DFT results

- clean TiN(100) surface, tricarbonyl(trimethylenemethane)ruthenium adsorbed on a full inhibitor layer of pyrrole (bound by pyrrole → C4H4N* + ½ H2; 3.9 per nm²), 1.78 nm² cell: r2SCAN+rVV10 (remark: not checked against measurements) molecular adsorption energy (negative if bound) -1.04 eV
- hydroxylated monoclinic ZrO2(-111), with 4.5 bridging OH per nm², MoCl5 adsorbed on a full inhibitor layer of acetic acid (bound by AcOH + OH* → C2H3O2* + H2O; 4.5 per nm²), less one molecule per cell,, 1.33 nm² cell: r2SCAN+rVV10 (remark: not checked against measurements) molecular adsorption energy (negative if bound) -0.99 eV
- Si(100)-(2×1), with one Cl on each dimer atom, GeH4 adsorbed, 1.18 nm² cell: rev-vdW-DF2//r2SCAN+rVV10 (remark: not checked against measurements) molecular adsorption energy (negative if bound) -0.13 eV
- clean (111) surface of copper, methoxo(methyl)bis(methylcyclopentadienyl)hafnium adsorbed on a full inhibitor layer of butylphosphonic acid (bound by BuPO3H2 → PC4H10O3* + ½ H2; 5.4 per nm²), 1.48 nm² cell: optB88-vdW//r2SCAN+rVV10 (remark: not checked against measurements) molecular adsorption energy (negative if bound) -0.77 eV
- clean (110) surface of molybdenum, Mo(CO)6 adsorbed on a full inhibitor layer of hexafluoroacetylacetone (enol) (bound by Hhfac → C5HO2F6* + ½ H2; 2.6 per nm²), less one molecule per cell,, 1.54 nm² cell: r2SCAN+rVV10 (remark: not checked against measurements) molecular adsorption energy (negative if bound) -1.04 eV
- amorphous SiO2 film surface with an areal OH density of 4.1/nm², trichloro(cyclopentadienyl)hafnium adsorbed on a full inhibitor layer of acetic acid (bound by AcOH + OH* → C2H3O2* + H2O; 3.4 per nm²), 1.45 nm² cell: rev-vdW-DF2//r2SCAN+rVV10 (remark: not checked against measurements; one patch of a glass that a learned potential made; the slab has a lower form) molecular adsorption energy (negative if bound) -0.78 eV
- amorphous Si3N4 with 4.3 NH2 and 4.3 NH per nm², HfCl4 adsorbed on a full inhibitor layer of dichlorodimethylsilane (bound by SiMe2Cl2 + H* → SiC2H6Cl* + HCl; 2.6 per nm²), less one molecule per cell,, 1.16 nm² cell: r2SCAN+rVV10 (remark: not checked against measurements; one patch of a glass that a learned potential made; the slab has a lower form) molecular adsorption energy (negative if bound) -1.68 eV
- amorphous HfO2 film surface with an areal OH density of 6.7/nm², HfCl4 adsorbed on a full inhibitor layer of trimethoxy(phenyl)silane (bound by SiPh(OMe)3 + H* → SiC8H11O2* + CH4O; 2.5 per nm²), less one molecule per cell,, 1.19 nm² cell: ωB97M-V//r2SCAN+rVV10 (remark: not checked against measurements; includes a rearrangement of the surface; one patch of a glass that a learned potential made; the reference layer relaxed to a lower form) molecular adsorption energy (negative if bound) -2.80 eV
- bare a-Al2O3, bis(ethylcyclopentadienyl)ruthenium adsorbed on a full inhibitor layer of (dimethylamino)trimethylsilane (bound by SiMe3(NMe2) → SiC4H12N* + CH3*; 0.9 per nm²), 1.11 nm² cell: ωB97M-V//r2SCAN+rVV10 (remark: not checked against measurements; one patch of a glass that a learned potential made) molecular adsorption energy (negative if bound) -1.39 eV
- bare W(110), (cyclopentadienyl)tris(dimethylamido)zirconium adsorbed on a full inhibitor layer of aniline (bound by aniline → C6H6N* + ½ H2; 2.0 per nm²), 1.48 nm² cell: optB88-vdW//r2SCAN+rVV10 (remark: not checked against measurements; its electronic state is in doubt) molecular adsorption energy (negative if bound) -1.23 eV
- amorphous Ta2O5 film surface with an areal OH density of 4.7/nm², HfI4 adsorbed, 1.27 nm² cell: optB88-vdW//r2SCAN+rVV10 (remark: not checked against measurements; includes a surface proton's move; one patch of a glass that a learned potential made; the slab has a lower form) molecular adsorption energy (negative if bound) -2.49 eV
- clean (0001) surface of ruthenium, (1-ethyl-1,4-cyclohexadiene)(ethylbenzene)ruthenium adsorbed on a full inhibitor layer of aniline (bound by aniline → C6H6N* + ½ H2; 1.9 per nm²), 1.57 nm² cell: r2SCAN+rVV10 (remark: not checked against measurements) molecular adsorption energy (negative if bound) -1.15 eV